First-principles data

Sc4Ir7Ge6 (#229) / r2SCAN meta-GGA / volumetric mass density: 12.05 g/cc / signed distance to the hull of all other phases (positive above): -109 meV atom⁻¹ / cohesive energy: 6.18 eV/atom / electronic density of states at the Fermi level N(EF): 0.38 per eV per atom
WMo2O6 (#136), wavelength: 589 / HSE06 with independent particles / electronic contribution to the relative permittivity from HSE06 bands at the independent-particle level: 7.17
MgB2C2 (#64) / r2SCAN+rVV10 / formation enthalpy: -0.2 eV/atom
NbNiAl (#38), (213) facet / r2SCAN meta-GGA / γ_surf: 2.4 J/m^2